Simulation summary

With PBEsol, we obtain for TiGe2O6 (C2, #5) (-1.5% uniaxial deformation along [001]) (remark: doubtful) a harmonic average of the effective mass of holes over crystal directions of 3.617 m0.
With PBEsol, we obtain for InSc2N3 (P-3m1, #164) (biaxially strained by +1% in the (10-10) plane) a harmonic average of the effective mass of holes over crystal directions of 0.419 m0, a total energy per atom referenced to zero strain of 3.031 meV atom⁻¹ and an average of the two in-plane principal stresses (tension taken as positive) of 4.139 GPa.
With GFN1-xTB (tight binding), we obtain for Si5GeN8 (Pm, #6) a harmonic average of the effective mass of holes over crystal directions of 1.848 m0.
With PBEsol+D3(BJ), we obtain for AsAlO3 (R3m, #160) (at 4.5 GPa) a harmonic average of the effective mass of holes over crystal directions of 1.323 m0.
Calculations on a freestanding sheet of MoWTe4 with PW91 yield a harmonic average of the effective mass of holes over crystal directions of 0.558 m0.
With vdW-DF2, we obtain for Li2AgNaH8N4 (C2, #5) (+1.2% uniaxial deformation along [001]) a harmonic average of the effective mass of holes over crystal directions of 1.764 m0.
With PBE, we obtain for Al3P2As (P3m1, #156) a harmonic average of the effective mass of holes over crystal directions of 0.309 m0, a Hill-averaged shear modulus G_H of 44.60 GPa, a Young's modulus (Voigt–Reuss–Hill average) of 112.2 GPa, an elastic stiffness constant C11 of 145.1 GPa and an elastic stiffness constant C12 of 47.88 GPa.
Calculations on ZnCa4O5 (I4/mmm, #139) with PBEsol (remark: doubtful) yield a harmonic average of the effective mass of holes over crystal directions of 1.849 m0.